With DD-RSH-CAM, we obtain for a lead atom occupying a scandium lattice site in ordered Sc₀.₁₂₅Al₀.₈₇₅N (space group Cm) (atomically ordered alloy) (remark: a charge may not be stable; this method missed its lab check on levels) a ZPL energy for hole capture by the 0 charge state of 4.36 eV, a structural relaxation energy after a defect of charge 0 captures a hole of 0.95 eV, a mean phonon energy of the q → q + 1 hole-capture transition with q = 0 of 74 meV, a lower bound on the Huang–Rhys factor S for hole capture in charge state 0 of 12.9, a classical activation energy for non-radiative capture of a hole by the defect with charge 0 of 3.05 eV and a luminescence peak if a centre of charge 0 captures a hole radiatively of 3.41 eV.
With DD-RSH-CAM, we obtain for an antimony atom occupying a zinc lattice site in ordered ZnSe₀.₂₅S₀.₇₅ (space group P4̄3m) (atomically ordered alloy) a ZPL energy for hole capture by the 0 charge state of 2.54 eV, a structural relaxation energy after a defect of charge 0 captures a hole of 0.61 eV, a mean phonon energy of the q → q + 1 hole-capture transition with q = 0 of 22 meV, a lower bound on the Huang–Rhys factor S for hole capture in charge state 0 of 27.7, a classical activation energy for non-radiative capture of a hole by the defect with charge 0 of 1.53 eV and a luminescence peak if a centre of charge 0 captures a hole radiatively of 1.93 eV.